DFT results

r2SCAN meta-GGA predicts that ordered RhSbSe0.25S0.75 (R3, No. 146) (+3% biaxial strain in the (0001) plane, other dimensions held) has a hole mass (harmonic mean over directions) of 0.414 m_e, an energy relative to the unstrained cell of 29.70 meV/atom and a mean in-plane stress, positive in tension of 7.851 GPa.
r2SCAN meta-GGA gives F6KOs (R-3, No. 148) a hole mass (harmonic mean over directions) of 5.945 m_e, a largest spin moment on one atom of 2.285 μB and a median energy of the optical transitions of 9.220 eV.